First-principles data

[GFN1-xTB (tight binding)] Si₃CGe₂ in P3m1, Sn atom occupying a Ge lattice site (site 1 of 2), substituted fraction x = 1/8: DOS within ~0.4 eV of E_F = 0.155 states/eV per atom
[optB86b-vdW] Ge₅SSe₃Te in R3m, Ga atom occupying a Ge lattice site (next to 3 S), substituted fraction x = 1/20: theoretical widest gap in the density of states around E_F = 0.276 eV, theoretical highest occupied to lowest unoccupied eigenvalue gap = 0.000 eV
[PET-OMat-S (machine-learned potential)] Ba6Sn3AlIn2 in Cm: bulk elastic modulus = 15 GPa
[PBEsol+DMFT] 6H-silicon carbide in P6₃mc, Mo atom occupying a Si lattice site (site 1 of 3), doped with 4.17% molybdenum: largest long-lived d-shell local moment in the paramagnetic state = 1.557 μB, largest equal-time local magnetic moment of any d shell = 2.170 μB
[HSE06 hybrid DFT] Ni7As2Te in I4/mmm, (100) surface, 5.7 Å film: theoretical band-gap energy = 0.00 eV
[HSEsol] hafnium nitride (Hf₅N₄) in I4/m, (100) facet, 10.6 Å thick film: theoretical band-gap energy = 0.00 eV
[HSE06 hybrid DFT] In₃BN₄ in P6₃mc: ΔH_f = -0.01 eV/atom
[HSE06 hybrid DFT] cesium lithium chromium bromide (Cs₂LiCrBr₆) in P3̄m1, (101̄0) facet, 19.3 Å thick film: theoretical band-gap energy = 2.87 eV